DFT results

1. Y2NiIr4Si3 in P-4m2: r2SCAN mean Bader charge (Y) 1.84 e, mean Bader charge (Ni) 0.04 e, mean Bader charge (Ir) -1.79 e, mean Bader charge (Si) 1.15 e
2. LaMgGa2Al in I-4m2: r2SCAN nearest neighbours (Ga–Ga) 2.50 Å, nearest neighbours (Ga–Al) 2.68 Å, nearest neighbours (Mg–Ga) 2.68 Å, nearest neighbours (La–Ga) 3.33 Å